| Compound | Symmetry | Case | Functional | Remark | Result |
|---|---|---|---|---|---|
| MnAu8Cu2 | C2/m | (001) surface, 12.1 Å film | BEEF-vdW | - | work function 4.82 eV |
| Sr2Ag | - | (101) film, about 10 Å thick, with In for the outermost Sr | SOGGA | - | work function 3.15 eV |
| CoPdNi | No. 12 | (100) surface plane, 5.3 Å thick film | HISS | doubtful: it includes the strain energy of another functional's geometry | surface energy 1.26 J/m2 |
| tetradymite-type Sb₂SeTe₂ | - | silver substitutional on antimony (AgSb), 1/14 substitution | PET-MAD-S 1.6+D3(BJ) (machine-learned potential) | - | substitution energy 0.37 eV |
| paramontroseite vanadium(IV) oxide | - | bismuth substitutional on vanadium (Bi_V), 1/8 substitution | TM | - | density of states within about 0.4 eV of the Fermi level 0.387 states/eV per atom; spin polarisation near the Fermi level 89.86 %; net spin moment of the cell 6 μB; largest spin moment on one atom 1.140 μB |
| CsMoTeO₆ | No. 149 | (112̄0) surface plane, 10.7 Å thick film | MVS | - | electron affinity 4.54 eV |
| Mg3MnN3 | Cmcm | neutral Mg vacancy (5-fold site), 28-atom cell, from the pure elements | BEEF-vdW | doubtful: it includes the strain energy of another functional's geometry | defect formation energy 2.68 eV |
| ZrTa₂NbN₄ | No. 99 | (110) surface plane, 4.4 Å thick film | HSE06 | - | theoretical band gap 0.00 eV |